First-principles data

SiO2 on Si(001) under 1.5% biaxial tension, Si atom (bonded to 3 Si at 2.31 to 2.40 Å; 0.0 Å from the defect's centre; 0.7 Å into the Si from the interface) at a Si dangling bond (backed by three Si, a centre of the Pb family) (charge -1; 0.7 Å into the Si from the interface) in a stack by r²SCAN ΔSCF on HSE06 geometries (remark: atoms' shifts narrowly missed their lab check; one small model of the interface; the frozen core made Si's shifts 12% too large in test molecules) -> Si 2p XPS chemical shift from the mean binding energy inside the defect-free silicon -1.56 eV
diamond cubic silicon [Fd-3m, cubic], Te_Si-Sb_Si complex, charge +1, atom: Si with 3 Si at 2.34 to 2.36 Å and 1 Te at 2.55 Å, 2.5 Å from the defect by r²SCAN ΔSCF (remark: such values missed their lab check; one k-point can split like atoms by about 0.3 eV; the frozen core may make Si's shifts 10 to 20% too large) -> change in silicon 2p binding energy from its perfect-crystal value 0.70 eV, Si 2p BE shift due to initial-state effects, relative to the perfect lattice 0.84 eV, screening contribution to the Si 2p binding-energy shift with respect to the pristine crystal -0.14 eV